DFT results

ZnSnAsP [I2₁2₁2₁, no. 24], +3.6% axial strain along [100] at fixed cross-section | hybrid DFT (HSE06) | electron effective mass: 0.06 m₀
Zn₅SeTe₄ [Cm, no. 8], +1% uniaxial deformation along [001] | DFT (LDA) | electron effective mass: 0.08 m₀